DFT results

DFT-r2SCAN run on InGaZnO4 (amorphous, low density, 5.24 g/cm³), Zn atom (bonded to 4 O; 2.67 Å from the defect) at an O vacancy (charge +2; the missing O was bonded to 1 In, 1 Ga and 1 Zn; nearest metals In at 2.5 Å, Zn at 2.7 Å, Ga at 2.8 Å, Zn at 3.0 Å and In at 3.1 Å) (remark: such values missed their lab check; a learned potential made the glass) finished: ⁶⁷Zn quadrupolar coupling constant C_Q = 20.7 MHz, electric field gradient asymmetry parameter = 0.60
HSE06 on r²SCAN geometries run on non-crystalline Ga-Zn oxide of metal composition Ga:Zn = 1:5, Zn atom (bonded to 4 O; 1.98 Å from the defect) at an O vacancy (charge +2; the missing O was bonded to 1 Ga and 2 Zn; nearest metals Zn at 2.0 Å, Ga at 2.0 Å, Zn at 2.5 Å, Zn at 3.2 Å and Ga at 3.2 Å) (remark: such values missed their lab check; a learned potential made the glass) finished: ⁶⁷Zn quadrupolar coupling constant C_Q = 22.3 MHz
r²SCAN with semicore states run on non-crystalline In–Ga–Zn oxide with [In]:[Ga]:[Zn] = 5:1:6, Zn atom (bonded to 4 O at 1.92 to 2.01 Å), defect-free, quenched sample 3 (remark: such values missed their lab check; a learned potential made the glass) finished: ⁶⁷Zn quadrupolar coupling constant C_Q = 17.1 MHz
LAK on r²SCAN geometries run on amorphous In-Zn oxide (In:Zn = 1:1), Zn atom (bonded to 4 O at 1.91 to 2.03 Å) (the highest in coupling of 3 such), defect-free, quenched sample 1 (remark: such values missed their lab check; a learned potential made the glass; the sign means little, as η is near 1) finished: ⁶⁷Zn quadrupolar coupling constant C_Q = 15.8 MHz
DFT-r2SCAN run on non-crystalline In–Ga–Zn oxide with [In]:[Ga]:[Zn] = 4:2:3, Zn atom (bonded to 5 O at 1.92 to 2.38 Å), defect-free, quenched sample 6 (remark: such values missed their lab check; a learned potential made the glass) finished: ⁶⁷Zn quadrupolar coupling constant C_Q = -13.4 MHz, electric field gradient asymmetry parameter = 0.61
DFT-r2SCAN run on non-crystalline In–Ga–Zn oxide with [In]:[Ga]:[Zn] = 2:2:1, Zn atom (bonded to 4 O and 1 H; to 4 O without the defect; 1.68 Å from the defect) at interstitial H (charge -1; as H on metal; nearest metals Ga at 1.7 Å, Zn at 1.7 Å, In at 3.0 Å, Ga at 3.0 Å and In at 3.2 Å) (remark: such values missed their lab check; a learned potential made the glass; usually not the lowest form at this charge; includes a lasting rearrangement of the glass; the sign means little, as η is near 1) finished: ⁶⁷Zn quadrupolar coupling constant C_Q = -15.6 MHz, electric field gradient asymmetry parameter = 0.94
DFT-r2SCAN run on non-crystalline In–Ga–Zn oxide with [In]:[Ga]:[Zn] = 1:1:4, Zn atom (bonded to 4 O; to 5 O without the defect; 3.51 Å from the defect) at an O vacancy (charge +2; the missing O was bonded to 1 In, 1 Ga and 1 Zn; nearest metals In at 2.3 Å, Zn at 2.5 Å, Ga at 2.7 Å, In at 3.4 Å and In at 3.5 Å) (remark: such values missed their lab check; a learned potential made the glass) finished: ⁶⁷Zn quadrupolar coupling constant C_Q = 9.6 MHz, electric field gradient asymmetry parameter = 0.24
HSE06 on r²SCAN geometries run on non-crystalline In-Zn oxide of metal composition In:Zn = 1:5, Zn atom (bonded to 4 O; 2.07 Å from the defect) at an O vacancy (charge +2; the missing O was bonded to 4 Zn; nearest metals Zn at 1.9 Å, Zn at 2.0 Å, Zn at 2.1 Å, Zn at 2.5 Å and Zn at 2.9 Å) (remark: such values missed their lab check; a learned potential made the glass) finished: ⁶⁷Zn quadrupolar coupling constant C_Q = 26.9 MHz